trigonal PtSSe (P3m1) | LDA | DOS near EF (about ±0.4 eV): 0.180 states/eV per atom
BaZn2AlGe (Fmm2) | r2SCAN+SOC | DOS near EF (about ±0.4 eV): 0.302 states/eV per atom